crystal, space group, method, computed maximum bandgap in the neighbourhood of the Fermi energy [eV], computed highest occupied to lowest unoccupied eigenvalue gap [eV]
BaMgSiS4, P21/m, HSE06, 3.545, 3.545